DFT results

formula  system  method  remark  result
diamond-cubic Ge  Al–Li complex (Al_Ge–Li_i), at the measured lattice, charge 0, atom: Ge with 3 Ge at 2.44 to 2.48 Å, 1 Al at 2.48 Å and 1 Li at 2.80 Å, 2.5 Å from the defect  PBEsol ΔSCF on r²SCAN geometries  such values missed their lab check; one k-point can split like atoms by about 0.3 eV  core-level Ge 2p binding-energy shift (relative to the perfect crystal) -0.25 eV
clean Cu(111) surface  C atom (bonded to 4 C) of intact adsorbed dicobalt hexacarbonyl tert-butylacetylene, at a coverage of 0.67/nm²  r²SCAN ΔSCF on r²SCAN+rVV10 geometries  not checked against measurements; partly dissociated, with a bond stretched by over 18%  core-level C 1s binding-energy shift (relative to C bonded to 4 C in gaseous CCTBA, after adding the adsorbate-free surface's work function) -1.71 eV; initial-state part of the C 1s shift (relative to C bonded to 4 C in gaseous CCTBA, after adding the adsorbate-free surface's work function) 0.11 eV; final-state (screening) part of the C 1s shift (relative to C bonded to 4 C in gaseous CCTBA, after adding the adsorbate-free surface's work function) -1.82 eV